Calculated properties

[PBEsol+SOC] HgCoC4N4Se4 (space group I-4), B substituting for C, 12.5% B: cell spin magnetic moment = 6.989 Bohr magnetons, highest spin magnetic moment among all atomic sites = 2.572 Bohr magnetons, maximum absolute site-resolved orbital moment m_orb = 0.148 Bohr magnetons
[r²SCAN+rVV10] PdFeCl₄ (space group No. 82), aluminum on the iron site (Al_Fe), 1 in 4: cell spin magnetic moment = 11 Bohr magnetons, highest spin magnetic moment among all atomic sites = 3.702 Bohr magnetons
[LDA] ThFeH₆ (space group No. 166), yttrium on the thorium site (Y_Th), 1 in 4: cell spin magnetic moment = 0.999 Bohr magnetons, highest spin magnetic moment among all atomic sites = 0.345 Bohr magnetons
[GGA-PBEsol] Sn3GeO8 (space group Cm), neutral Sn vacancy (site 1 of 3), 36-atom cell: cell spin magnetic moment = 4 Bohr magnetons, highest spin magnetic moment among all atomic sites = 0.645 Bohr magnetons
[DD-r²SCANH] Zn₆S₃Se₂Te (space group No. 156), copper on the zinc site (Cu_Zn) (site 4 of 6), 1 in 18 (remark: doubtful): cell spin magnetic moment = 0.000 Bohr magnetons, highest spin magnetic moment among all atomic sites = 0.156 Bohr magnetons
[r²SCAN+D3(BJ)-ATM] MgO (magnesia), platinum on the magnesium site (Pt_Mg), 1 in 27: cell spin magnetic moment = 2 Bohr magnetons, highest spin magnetic moment among all atomic sites = 1.280 Bohr magnetons
[LDA] Ti4AlN3 (space group P63/mmc), S substituting for N (site 2 of 2), 16.7% S (remark: doubtful): cell spin magnetic moment = 0.000 Bohr magnetons, highest spin magnetic moment among all atomic sites = 0.000 Bohr magnetons
[r²SCAN] KOsOCl₄, cesium on the potassium site (Cs_K) in a sheet, 1 in 4 (remark: doubtful): cell spin magnetic moment = 2.673 Bohr magnetons
[r²SCAN] In₃Ga₂N₅ (space group No. 160), neutral indium vacancy (V_In) (site 1 of 3), 30-atom cell: cell spin magnetic moment = 3 Bohr magnetons, highest spin magnetic moment among all atomic sites = 0.738 Bohr magnetons
[r²SCAN] KGeTaS5 (space group P-1), Mo substituting for Ta, 1 in 6: cell spin magnetic moment = 1 Bohr magnetons, highest spin magnetic moment among all atomic sites = 0.611 Bohr magnetons
[GGA-PBEsol] Sc₂MnS₄ (space group No. 12), gold on the manganese site (Au_Mn), 1 in 4: cell spin magnetic moment = 4.035 Bohr magnetons, highest spin magnetic moment among all atomic sites = 4.050 Bohr magnetons
[LDA+U] NiTa2O6 (space group P42/mnm), Au substituting for Ta, 1 in 8: cell spin magnetic moment = 8 Bohr magnetons, highest spin magnetic moment among all atomic sites = 1.775 Bohr magnetons
[EV93] wolframite-type indium orthotantalate, mercury on the indium site (Hg_In), 1 in 8: cell spin magnetic moment = 0.997 Bohr magnetons, highest spin magnetic moment among all atomic sites = 0.205 Bohr magnetons
[AM05] scheelite hafnium germanate, lithium on the germanium site (Li_Ge), 1 in 8: cell spin magnetic moment = 3 Bohr magnetons, highest spin magnetic moment among all atomic sites = 0.403 Bohr magnetons
[r²SCAN] Ga₂Ti₂O₇ (space group No. 14), neutral gallium-on-titanium antisite defect (Ga_Ti), 44-atom cell: cell spin magnetic moment = 0.999 Bohr magnetons, highest spin magnetic moment among all atomic sites = 0.458 Bohr magnetons
[r²SCAN] chalcopyrite copper gallium selenide, hafnium on the copper site (Hf_Cu), 1 in 8 (remark: doubtful: the moment doesn't fit the electron count, so bands are partly filled on this k-mesh): cell spin magnetic moment = 1.645 Bohr magnetons, highest spin magnetic moment among all atomic sites = 0.522 Bohr magnetons